Computed values

- YInV2O8 [I-4m2, No. 119]: r2SCAN E_f -2.75 eV per atom
- Sc3SeS2 [Immm], (001) surface, 22.2 Å film: LDA (remark: doubtful: it includes the strain energy of another functional's geometry) surface energy 1.48 J m-2
- Sr3Ca4 [I4/mmm, No. 139]: r2SCAN+rVV10 DOS near E_F (about ±0.2 eV) 1.343 states/eV per atom
- Zr6FeCo5 [Cmmm, No. 65]: EAM (force field) lowest ω_opt(Γ) (< 0 if imaginary) 60.38 cm⁻¹